Simulation summary

According to r²SCAN+rVV10, a shorted capacitor of wurtzite ZnO (0001) between Mo(110) electrodes (8 cation planes thick, bcc Mo strained to fit the film, single domain, at the interface that the polarization points toward) (remark: not checked against measurements; an interface reacted; the film reconstructed here) has a surface density of contacts between the film's O and the electrode's Mo of 13.3 per nm², a minimum distance between O in the film and Mo in the electrode of 2.05 Å, an average O(film)–Mo(electrode) contact distance of 2.12 Å, a surface density of contacts between the film's Zn and the electrode's Mo of 31.0 per nm², a minimum distance between Zn in the film and Mo in the electrode of 2.67 Å and an average Zn(film)–Mo(electrode) contact distance of 2.89 Å.